Calculated properties

Er2OsAl3 (space group P63/mmc) by r²SCAN → −ΔE for reaction with Mg(s) 0.00 eV per Mg atom, first-stage gravimetric Mg uptake capacity 0.0 %
HfSc5C4 (space group C2/m) by r²SCAN (remark: the crystal is unstable) → −ΔE for reaction with Mg(s) 0.30 eV per Mg atom
Mg5CaSb4 (space group P-3m1) by r²SCAN → −ΔE for reaction with Mg(s) 0.00 eV per Mg atom, first-stage gravimetric Mg uptake capacity 0.0 %
rock salt VC by r²SCAN → −ΔE for reaction with Mg(s) 0.00 eV per Mg atom, first-stage gravimetric Mg uptake capacity 0.0 %
LaMgGa (space group P-62m) by r²SCAN → −ΔE for reaction with Mg(s) 0.02 eV per Mg atom, first-stage gravimetric Mg uptake capacity 44.3 %
Co2Sc6Si (space group P-62m) by r²SCAN (remark: the crystal is unstable) → −ΔE for reaction with Mg(s) 1.84 eV per Mg atom
Zr2Ge2SbTe (space group P4mm) by r2SCAN+rVV10 (remark: the crystal is unstable) → −ΔE for reaction with Mg(s) 1.20 eV per Mg atom
Ga3AlP4 (space group I-42m) by r2SCAN+rVV10 → −ΔE for reaction with Mg(s) 0.67 eV per Mg atom, first-stage gravimetric Mg uptake capacity 30.4 %
Rh2PrSi2 (space group I4/mmm) by r²SCAN → −ΔE for reaction with Mg(s) 0.01 eV per Mg atom, first-stage gravimetric Mg uptake capacity 53.0 %